1. Sc$_{4}$In$_{3}$N$_{7}$ (I4/mmm, no. 139), at 12 GPa: GGA-PBEsol strong-absorption edge at α = 10 × 10⁴ cm⁻¹ 2.663 eV, R(589 nm) 29.20 %, refractive index n (λ = 589 nm) 3.310, optical extinction coefficient at a wavelength of 589 nm 0.352, refractive index n (λ = 193 nm) 2.389, optical extinction coefficient at a wavelength of 193 nm 1.578
2. SnGe$_{2}$SiO$_{8}$ (P-4, no. 81): r²SCAN strong-absorption edge at α = 10 × 10⁴ cm⁻¹ 4.696 eV, R(589 nm) 5.960 %, refractive index n (λ = 589 nm) 1.646, optical extinction coefficient at a wavelength of 589 nm 0.000, refractive index n (λ = 193 nm) 1.570, optical extinction coefficient at a wavelength of 193 nm 0.133